{"compound": "Mo(110) surface with a 1/2 ML (2×1) oxygen overlayer in threefold sites", "system": "C atom (bonded to H and 2 O) of intact adsorbed HCOOH, adsorbate coverage of 0.89 per nm²", "method": "PBEsol ΔSCF on r²SCAN+rVV10 geometries", "remark": "not checked against measurements; at best metastable, as a reacted form is lower", "C 1s binding energy plus the adsorbate-free surface's work function, minus the 1s binding energy of C bonded to H and 2 O in gas-phase HCOOH [eV]": -3.10}
{"compound": "(101) surface of α-cristobalite SiO2 bearing 2.4 trimethylsiloxy and 2.4 OH groups per square nanometer", "system": "C atom (in a molecule with no bond to the surface; bonded to H and 2 C; one of 3 alike) of intact adsorbed pyridine, adsorbate coverage of 0.61 per nm²", "method": "PBEsol ΔSCF on r²SCAN+rVV10 geometries", "remark": "not checked against measurements; one of several forms of this termination", "core-level C 1s binding-energy shift (relative to C bonded to H and 2 C in gaseous pyridine, 1.39 and 1.39 Å from its heavy neighbours) [eV]": -0.28}
{"compound": "clean monoclinic ZrO2(-111) slab", "system": "C atom (bonded to 3 H and Si; one of 2 alike) of intact adsorbed SiMe2(NMe2)2, adsorbate coverage of 0.75 per nm²", "method": "HSE06 ΔSCF on r²SCAN+rVV10 geometries", "remark": "not checked against measurements", "C 1s photoemission peak shift on the binding-energy scale, taking C coordinated to 3 H and one Si in vapor-phase SiMe2(NMe2)2 as zero [eV]": 0.03}
{"compound": "bare Ir(111) surface", "system": "C atom (in CH3; bonded to 3 H, and to Ir of the surface) of the adsorbed product of the step NMe2* → NMe* + CH3* (earlier: NMe2 is adsorbed alone), adsorbate coverage of 0.98 per nm²", "method": "PBEsol ΔSCF on r²SCAN+rVV10 geometries", "remark": "not checked against measurements; the product may have lower forms", "core-level C 1s binding-energy shift (relative to C bonded to 3 H and N in gaseous HNMe2, after adding the adsorbate-free surface's work function) [eV]": -2.92}
{"compound": "bare Ru(0001)", "system": "C atom (bonded to 3 H and N; one of 8 alike) of intact adsorbed Ti(NMe2)4, coverage 0.99 per nm²", "method": "r²SCAN ΔSCF on r²SCAN+rVV10 geometries", "remark": "not checked against measurements", "ΔBE(C 1s) relative to C bound to 3 H and N in TDMAT vapor, with the surface's pre-adsorption work function φ added [eV]": -0.39, "initial-state part of the C 1s shift (relative to C bonded to 3 H and N in gaseous Ti(NMe2)4, after adding the adsorbate-free surface's work function) [eV]": 1.97, "final-state (screening) part of the C 1s shift (relative to C bonded to 3 H and N in gaseous Ti(NMe2)4, after adding the adsorbate-free surface's work function) [eV]": -2.36}
{"compound": "clean TiN(100)", "system": "C atom (bonded to O and Mo; one of 5 alike) of intact adsorbed Mo(CO)6, adsorbate coverage of 0.86 per nm²", "method": "RPBE ΔSCF on r²SCAN+rVV10 geometries", "remark": "not checked against measurements; a charge-transfer final state, so the main line may lie higher", "C 1s core-level shift (work function of the adsorbate-free surface added) with respect to C bound to O and Mo in gaseous molybdenum hexacarbonyl [eV]": -4.11}
{"compound": "hydroxylated m-HfO2(-111) with terminal and bridging OH coverages of 2.3 and 2.3 nm⁻²", "system": "C atom (bonded to 2 H and 2 C; one of 2 alike) of intact adsorbed BuNH2, adsorbate coverage of 0.76 per nm²", "method": "PBEsol ΔSCF on r²SCAN+rVV10 geometries", "remark": "not checked against measurements", "core-level C 1s binding-energy shift (relative to C bonded to 2 H and 2 C in gaseous BuNH2, 1.52 and 1.52 Å from its heavy neighbours) [eV]": -0.44}
{"compound": "a-Al2O3 functionalized with OH at 7.2 groups/nm²", "system": "C atom (bonded to 3 H and N; one of 4 alike) of intact adsorbed SiH2(NMe2)2, adsorbate coverage of 0.90 per nm²", "method": "HSE06 ΔSCF on r²SCAN+rVV10 geometries", "remark": "not checked against measurements; one small patch, and a learned potential made the glass; the surface is metastable, as it has a lower form", "core-level C 1s binding-energy shift (relative to C bonded to 3 H and N in gaseous SiH2(NMe2)2) [eV]": -0.11}
{"compound": "bare NiSi(010), in the setting Pnma, whose b is the shortest axis", "system": "C atom (bonded to 2 H, N and C) of intact adsorbed HNEtMe, coverage 0.89 per nm²", "method": "PBEsol ΔSCF on r²SCAN+rVV10 geometries", "remark": "not checked against measurements; the thin slab distorts; the surface is metastable, as it has a lower form", "core-level C 1s binding-energy shift (relative to C bonded to 2 H, N and C in gaseous HNEtMe, after adding the adsorbate-free surface's work function) [eV]": -0.34}
{"compound": "NH2/NH-terminated β-Si3N4(0001) with 6.0 NH2 nm⁻² and 6.0 NH nm⁻²", "system": "C atom (in C2H6In; bonded to 3 H and In; one of 2 alike) of the adsorbed product of the step N-H* + InMe3 → N-InMe2* + CH4, adsorbate coverage of 0.67 per nm²", "method": "PBEsol ΔSCF on r²SCAN+rVV10 geometries", "remark": "not checked against measurements; the product may have lower forms", "EB(C 1s) − EB(C 1s, C bonded to 3 H and In in gas-phase InMe3) [eV]": -2.03}
{"compound": "bare Si(100), with buckled dimers (p(2×2))", "system": "C atom (in C4H10Al; bonded to 2 H, C and Al; one of 2 alike) of reacted AlEt3 (split into C4H10Al (on Si) and C2H5 (on Si)), coverage 0.85 per nm²", "method": "PBEsol ΔSCF on r²SCAN+rVV10 geometries", "remark": "not checked against measurements; other products may be lower", "C 1s CLS (ref. C bonded to 2 H, C and Al in AlEt3 gas) [eV]": -1.23}
{"compound": "bare C54-phase TiSi2(001)", "system": "C atom (bonded to 3 F and C) of intact adsorbed CF3COOH, adsorbate coverage of 0.64 per nm²", "method": "PBEsol ΔSCF on r²SCAN+rVV10 geometries", "remark": "not checked against measurements; the thin slab distorts; the surface is metastable, as it has a lower form", "ΔBE(C 1s) vs. C bonded to 3 F and C in CF3COOH(g) after adding Φ of the adsorbate-free surface [eV]": -2.85}